## LaNbPO in P4/nmm, (100) surface, 8.0 Å film
HSE06 results
calculated band gap: 0.00 eV

## Mg₃SnSTeSe₂ in Cm
HSE06 results
formation energy: -1.01 eV per atom